First-principles data

Sr₃Ti₅O₁₂ [Ia-3d, no. 230] by r2SCAN+U → shear modulus μ 58 GPa, Young's modulus (Y) 151 GPa
PrTc₄Si₂ [Cmmm, no. 65] by r2SCAN → volume 16.9 Å³ per atom
Cu2BeSnS4 [I-4] by r2SCAN+rVV10 → theoretical density 4.38 g/cm^3, energy above the convex hull of competing phases 15 meV/atom, atomization energy per atom 4.12 eV/atom
Mg4ZnSe5 [R3m], (11-20) surface by r2SCAN+rVV10 → ionization potential 6.20 eV
HfGeO₄ [I4₁/amd, no. 141] by r2SCAN → high-frequency dielectric constant ε∞ (r2SCAN) 4.00
HgZn₂Te₃ [Cc, no. 9] by Boltzmann equation in r2SCAN+rVV10 → Wigner coherence term as a fraction of the total lattice thermal conductivity at 300 K (r2SCAN, Boltzmann transport) 6.10 %, r2SCAN Boltzmann-transport lattice thermal conductivity anisotropy (highest/lowest direction) at 300 K 1.27, lattice contribution to the thermal conductivity along the least conducting axis at 300 K, calculated by solving the BTE with the r²SCAN functional 1.46 W/m-K, r2SCAN Boltzmann-equation mean phonon linewidth relative to frequency at 300 K 2.41 %, isotropic average of the lattice thermal conductivity tensor at 300 K (Boltzmann transport, r2SCAN meta-GGA) 1.67 W/m-K, average lattice thermal conductivity at 300 K for a grain size of 20 nm (r2SCAN+rVV10) 0.640 W/m-K
BaSe3 [Aea2] by Kwant, on bands from HSE06 with spin-orbit coupling → peak tunnelling current density under forward bias -0.05 log₁₀ of A/cm², zero-bias specific tunnel resistance -1.9 log₁₀ of Ω cm², tunneling current density at 0.3 V reverse bias 2.9 log₁₀ of A/cm²
K2Zn3O4 [C2/c] by r2SCAN → shear modulus μ 30 GPa, Young's modulus (Y) 77 GPa